Calculated properties

Calculations on Nb2Rh9Ga (P4/mmm) with r²SCAN yield an electrons per atom (filled shells, Nb 4d) of 4.0, a band centre from the Fermi level (filled shells, Nb 4d) of -3.19 eV, an electrons per atom (filled shells, Rh 4d) of 8.2, a band centre from the Fermi level (filled shells, Rh 4d) of -2.86 eV, an electrons per atom (filled shells, Ga 4s) of 1.2 and a band centre from the Fermi level (filled shells, Ga 4s) of -6.81 eV.

Calculations on Ti3SbTe3 (P63/m) with r2SCAN+rVV10 yield an electrons per atom (filled shells, Te 5s) of 1.8, a band centre from the Fermi level (filled shells, Te 5s) of -11.57 eV, an electrons per atom (filled shells, Te 5p) of 4.4 and a band centre from the Fermi level (filled shells, Te 5p) of -3.16 eV.

Calculations on MgPd4Pt3 (C2/m) with r²SCAN yield an electrons per atom (filled shells, Pd 4d) of 9.3, a band centre from the Fermi level (filled shells, Pd 4d) of -2.71 eV, an electrons per atom (filled shells, Pt 5d) of 9.0 and a band centre from the Fermi level (filled shells, Pt 5d) of -2.91 eV.

With r²SCAN, we obtain for Ir2NiGa (Fm-3m) an electrons per atom (filled shells, Ir 5d) of 8.1, a band centre from the Fermi level (filled shells, Ir 5d) of -3.30 eV, an electrons per atom (filled shells, Ni 3d) of 8.6, a band centre from the Fermi level (filled shells, Ni 3d) of -2.55 eV, an electrons per atom (filled shells, Ga 4s) of 1.2 and a band centre from the Fermi level (filled shells, Ga 4s) of -8.12 eV.

With r²SCAN, we obtain for Y4Ru3In (P4/mmm) an electrons per atom (filled shells, In 5p) of 2.2 and a band centre from the Fermi level (filled shells, In 5p) of -2.20 eV.

With r²SCAN, we obtain for EuAl2As2O7 (R32) an electrons per atom (filled shells, As 4s) of 1.3, a band centre from the valence band top (filled shells, As 4s) of -10.50 eV, an electrons per atom (filled shells, As 4p) of 1.7, a band centre from the valence band top (filled shells, As 4p) of -7.37 eV, an electrons per atom (filled shells, O 2p) of 4.8 and a band centre from the valence band top (filled shells, O 2p) of -6.55 eV.

With r²SCAN, we obtain for ScHf5N5 (C2/m) an electrons per atom (filled shells, Sc 3d) of 1.6, a band centre from the Fermi level (filled shells, Sc 3d) of -4.20 eV, an electrons per atom (filled shells, Hf 5d) of 2.5, a band centre from the Fermi level (filled shells, Hf 5d) of -3.61 eV, an electrons per atom (filled shells, N 2p) of 4.1 and a band centre from the Fermi level (filled shells, N 2p) of -5.35 eV.

Calculations on Ca3Pt3CuAs4 (Pmmm) with r²SCAN yield an electrons per atom (filled shells, As 4p) of 4.0 and a band centre from the Fermi level (filled shells, As 4p) of -3.98 eV.

With r²SCAN, we obtain for CaY2F8 (Cm) an electrons per atom (filled shells, Y 4d) of 0.9, a band centre from the valence band top (filled shells, Y 4d) of -2.24 eV, an electrons per atom (filled shells, F 2p) of 5.6 and a band centre from the valence band top (filled shells, F 2p) of -1.39 eV.

With r²SCAN, we obtain for CaAg2PdF6 (C2/m) an electrons per atom (filled shells, Ag 4d) of 9.9, a band centre from the valence band top (filled shells, Ag 4d) of -1.18 eV, an electrons per atom (filled shells, Pd 4d) of 8.4, a band centre from the valence band top (filled shells, Pd 4d) of -2.11 eV, an electrons per atom (filled shells, F 2p) of 5.7 and a band centre from the valence band top (filled shells, F 2p) of -4.15 eV.

With r²SCAN, we obtain for NbVWMo (F-43m) an electrons per atom (filled shells, Nb 4d) of 4.3, a band centre from the Fermi level (filled shells, Nb 4d) of -2.07 eV, an electrons per atom (filled shells, V 3d) of 3.9, a band centre from the Fermi level (filled shells, V 3d) of -1.34 eV, an electrons per atom (filled shells, W 5d) of 4.9 and a band centre from the Fermi level (filled shells, W 5d) of -2.23 eV.

Calculations on CaPdAl3 (I4mm) with r²SCAN yield an electrons per atom (filled shells, Pd 4d) of 9.4, a band centre from the Fermi level (filled shells, Pd 4d) of -3.78 eV, an electrons per atom (filled shells, Al 3p) of 2.3 and a band centre from the Fermi level (filled shells, Al 3p) of -2.88 eV.

Calculations on CH6Cl3HgN (P32) with r2SCAN+rVV10 yield an electrons per atom (filled shells, C 2p) of 3.2, a band centre from the valence band top (filled shells, C 2p) of -4.42 eV, an electrons per atom (filled shells, Cl 3p) of 5.6 and a band centre from the valence band top (filled shells, Cl 3p) of -1.38 eV.

Calculations on La2MgRhO6 (P-1) with r²SCAN yield an electrons per atom (filled shells, La 5d) of 1.2, a band centre from the Fermi level (filled shells, La 5d) of -3.64 eV, an electrons per atom (filled shells, La 4f) of 0.2, a band centre from the Fermi level (filled shells, La 4f) of -2.75 eV, an electrons per atom (filled shells, Rh 4d) of 6.9 and a band centre from the Fermi level (filled shells, Rh 4d) of -3.46 eV.

With r²SCAN, we obtain for ScFeGe2 (Pbam) an electrons per atom (filled shells, Sc 3d) of 2.0, a band centre from the Fermi level (filled shells, Sc 3d) of -2.21 eV, an electrons per atom (filled shells, Fe 3d) of 6.8, a band centre from the Fermi level (filled shells, Fe 3d) of -2.58 eV, an electrons per atom (filled shells, Ge 4s) of 1.4 and a band centre from the Fermi level (filled shells, Ge 4s) of -8.89 eV.

With r2SCAN+rVV10, we obtain for C7H12Ag3N3O6S (P-1) an electrons per atom (filled shells, N 2p) of 4.4, a band centre from the valence band top (filled shells, N 2p) of -6.32 eV, an electrons per atom (filled shells, H 1s) of 0.5, a band centre from the valence band top (filled shells, H 1s) of -7.26 eV, an electrons per atom (filled shells, S 3p) of 1.5 and a band centre from the valence band top (filled shells, S 3p) of -7.58 eV.

Calculations on CaYb(CN2)I2 (Cm) with r2SCAN+rVV10 yield an electrons per atom (filled shells, Yb 5d) of 1.0, a band centre from the valence band top (filled shells, Yb 5d) of -5.72 eV, an electrons per atom (filled shells, Yb 4f) of 13.9, a band centre from the valence band top (filled shells, Yb 4f) of -0.07 eV, an electrons per atom (filled shells, C 2p) of 1.9 and a band centre from the valence band top (filled shells, C 2p) of -8.31 eV.

Calculations on K3Yb(PO4)2 (C2/m) with r²SCAN yield an electrons per atom (filled shells, K 3p) of 6.0, a band centre from the valence band top (filled shells, K 3p) of -11.80 eV, an electrons per atom (filled shells, Yb 5d) of 1.2, a band centre from the valence band top (filled shells, Yb 5d) of -3.80 eV, an electrons per atom (filled shells, Yb 4f) of 13 and a band centre from the valence band top (filled shells, Yb 4f) of -1.34 eV.

With r²SCAN, we obtain for MgTiNiPt (F-43m) an electrons per atom (filled shells, Ti 3d) of 3.0, a band centre from the Fermi level (filled shells, Ti 3d) of -2.41 eV, an electrons per atom (filled shells, Ni 3d) of 8.9, a band centre from the Fermi level (filled shells, Ni 3d) of -2.14 eV, an electrons per atom (filled shells, Pt 5d) of 9.1 and a band centre from the Fermi level (filled shells, Pt 5d) of -4.23 eV.

Calculations on Nb2Co5ZnB2 (P4/mbm) with r²SCAN yield an electrons per atom (filled shells, B 2p) of 2.8 and a band centre from the Fermi level (filled shells, B 2p) of -4.43 eV.

Calculations on AgScF5 (Immm) with r²SCAN yield an electrons per atom (filled shells, Ag 4d) of 9.3, a band centre from the valence band top (filled shells, Ag 4d) of -2.19 eV, an electrons per atom (filled shells, Sc 3d) of 1.0, a band centre from the valence band top (filled shells, Sc 3d) of -3.55 eV, an electrons per atom (filled shells, F 2p) of 5.6 and a band centre from the valence band top (filled shells, F 2p) of -2.82 eV.

With r2SCAN+rVV10, we obtain for C16H18Cl2O2Sn (P-1) an electrons per atom (filled shells, Sn 5s) of 1.1, a band centre from the valence band top (filled shells, Sn 5s) of -7.37 eV, an electrons per atom (filled shells, Sn 5p) of 1.2, a band centre from the valence band top (filled shells, Sn 5p) of -3.55 eV, an electrons per atom (filled shells, H 1s) of 0.7 and a band centre from the valence band top (filled shells, H 1s) of -5.49 eV.

Calculations on YRu2Ga2B (P4/mmm) with r²SCAN yield an electrons per atom (filled shells, Y 4d) of 1.9, a band centre from the Fermi level (filled shells, Y 4d) of -2.93 eV, an electrons per atom (filled shells, Ru 4d) of 7.3, a band centre from the Fermi level (filled shells, Ru 4d) of -2.82 eV, an electrons per atom (filled shells, Ga 4s) of 1.0 and a band centre from the Fermi level (filled shells, Ga 4s) of -7.28 eV.

Calculations on AgNpBr5 (C2/c) with r2SCAN+U yield an electrons per atom (filled shells, Ag 4d) of 9.9, a band centre from the valence band top (filled shells, Ag 4d) of -1.80 eV, an electrons per atom (filled shells, Np 6d) of 2.2, an electrons per atom (filled shells, Np 5f) of 3.8, a band centre from the valence band top (filled shells, Np 5f) of -1.41 eV and an electrons per atom (filled shells, Br 4p) of 5.3.

With r2SCAN+rVV10, we obtain for MgBi3 (Imm2) an electrons per atom (filled shells, Bi 6s) of 1.9, a band centre from the Fermi level (filled shells, Bi 6s) of -10.86 eV, an electrons per atom (filled shells, Bi 6p) of 3.4 and a band centre from the Fermi level (filled shells, Bi 6p) of -2.61 eV.

Calculations on Dy3CuSnS7 (P63) with r²SCAN yield an electrons per atom (filled shells, S 3p) of 4.7 and a band centre from the valence band top (filled shells, S 3p) of -2.68 eV.

With r2SCAN+rVV10, we obtain for C10H10N8 (P21/c) an electrons per atom (filled shells, C 2p) of 2.3, a band centre from the valence band top (filled shells, C 2p) of -5.91 eV, an electrons per atom (filled shells, H 1s) of 0.6, a band centre from the valence band top (filled shells, H 1s) of -7.04 eV, an electrons per atom (filled shells, N 2p) of 3.5 and a band centre from the valence band top (filled shells, N 2p) of -4.74 eV.

With r²SCAN, we obtain for MnFe3Al (P21/c) an electrons per atom (filled shells, Mn 3d) of 5.8, a band centre from the Fermi level (filled shells, Mn 3d) of -2.23 eV, an electrons per atom (filled shells, Fe 3d) of 6.8, a band centre from the Fermi level (filled shells, Fe 3d) of -2.39 eV, an electrons per atom (filled shells, Al 3p) of 2.7 and a band centre from the Fermi level (filled shells, Al 3p) of -3.58 eV.

Calculations on BaPdCuGa2 (P4/nmm) with r²SCAN yield an electrons per atom (filled shells, Ba 5p) of 5.9, a band centre from the Fermi level (filled shells, Ba 5p) of -13.47 eV, an electrons per atom (filled shells, Pd 4d) of 9.3, a band centre from the Fermi level (filled shells, Pd 4d) of -3.36 eV, an electrons per atom (filled shells, Cu 3d) of 9.7 and a band centre from the Fermi level (filled shells, Cu 3d) of -3.07 eV.

Calculations on PdC6N2H18Cl2 (C2/m) with r2SCAN+rVV10 yield an electrons per atom (filled shells, C 2p) of 3.1, a band centre from the valence band top (filled shells, C 2p) of -4.76 eV, an electrons per atom (filled shells, Cl 3p) of 5.5 and a band centre from the valence band top (filled shells, Cl 3p) of -2.07 eV.

Calculations on Sr2GeO4 (P21/c) with r²SCAN yield an electrons per atom (filled shells, Ge 4s) of 0.5, a band centre from the valence band top (filled shells, Ge 4s) of -6.04 eV, an electrons per atom (filled shells, Ge 4p) of 1.0, a band centre from the valence band top (filled shells, Ge 4p) of -3.24 eV, an electrons per atom (filled shells, O 2p) of 5.2 and a band centre from the valence band top (filled shells, O 2p) of -1.58 eV.

With r2SCAN+U, we obtain for Eu2Co(SO4)2(TeO3)2 (P-1) an electrons per atom (filled shells, Eu 5d) of 1.1, a band centre from the Fermi level (filled shells, Eu 5d) of -4.30 eV, an electrons per atom (filled shells, Eu 4f) of 6.3, a band centre from the Fermi level (filled shells, Eu 4f) of -1.21 eV, an electrons per atom (filled shells, Co 3d) of 7.1 and a band centre from the Fermi level (filled shells, Co 3d) of -2.81 eV.